DFT results

According to r2SCAN+SOC, a neutral Zn monovacancy (14-fold site) in SnZn$_{2}$Ru$_{4}$Ge in P4/mmm (32 atoms per supercell, pure elements as reference) (remark: doubtful: it includes the strain energy of another functional's geometry) has an energy of formation of 1.95 eV.
At the r²SCAN level, Hf-site La in HfCo$_{2}$Si$_{2}$ in I4/mmm (1 out of 5) shows an average DOS within approximately ±0.4 eV of the Fermi level of 0.512 states/eV per atom.
At the GGA-PBEsol level, the (010) Ni$_{6}$PdCo$_{5}$ surface in Cmmm (5.2 Å slab) shows a workfunction of 4.92 eV.
At the HSE level, the (0001) In$_{3}$Au$_{2}$ surface in P6$_{3}$/mmc (19.9 Å slab) (remark: doubtful: it includes the strain energy of another functional's geometry) shows a γ$_{surf}$ of 0.65 J/m².